HSE06 gives tetragonal CsInP2 (P-42_1m, no. 113) a calculated least direct gap of 2.29 eV.

r2SCAN+rVV10 gives rhombohedral Tl3AsS3 (R3c, no. 161) a density of 6.72 g/cm³, an energy above competing phases of 22 meV/atom and a cohesive energy of 3.14 eV/atom. When Tl3AsS3 (ellisite, R3m) is measured, the density is 7.18 g/cm³ (calculated from X-ray cell).

r2SCAN gives tetragonal Sc2Au2Pb (P4/mbm, no. 127) a density of 10.93 g/cm³, an energy above competing phases of 11 meV/atom, a cohesive energy of 4.27 eV/atom and a states at Fermi level of 0.40 per eV per atom.

r2SCAN predicts that monoclinic GePO2F5 (C2, no. 5) has a formation energy of -2.54 eV per atom.

r2SCAN predicts that monoclinic CaIrO4 (P2_1/c, no. 14) has a density of 6.50 g/cm³, an energy above competing phases of 60 meV/atom and a cohesive energy of 5.02 eV/atom.

r2SCAN predicts that tetragonal NiAlSi (I4/mmm, no. 139) has a volume of 13.8 Å³ per atom.

HSE06 with spin-orbit coupling gives Tl2MgSc4S8 (P2/m) a calculated band gap of 1.51 eV.

r2SCAN gives tetragonal TlBa4Cu3O8 (I4/mmm, no. 139) a largest atomic moment of 0.41 μB, a magnetisation of 0.00 T and a lead of parallel spins over the best other order of -30.4 meV per magnetic atom.